{"compound": "B8 BaO", "method": "hybrid DFT (HSE06)", "remark": "doubtful: two programs disagree under PBEsol", "hole mass (harmonic mean over directions) [m_e]": 0.836}
{"compound": "La2NiAlO6", "space_group": "R-3, #148", "system": "↑↓↑↓ spin stacking of (0001) planes", "method": "hybrid DFT (HSE06)", "magnetic moment [μB per atom]": 0.00}
{"compound": "MnFe3PtNi3", "space_group": "Cm", "system": "+2.4% shear strain between [010] and [001]", "method": "MACE-MPA-0 (machine-learned potential)", "remark": "not the ground state", "energy relative to the unstrained cell [meV/atom]": 2.039, "shear stress [GPa]": 2.236}
{"compound": "Y2Ag2MgGa2", "space_group": "P1", "system": "Cm order", "method": "r2SCAN+D3(BJ)-ATM", "density of states within about 0.4 eV of the Fermi level [states/eV per atom]": 0.532}